Simulation summary

| compound | space group | system | method | remark | K impurity formation energy, referenced to bulk K and bulk Ni [eV] |
|---|---|---|---|---|---|
| Ni2Si | Pnma | K on Ni's site, the lowest of the inequivalent sites | RPBE on r²SCAN geometries | not checked against measurements | 6.11 |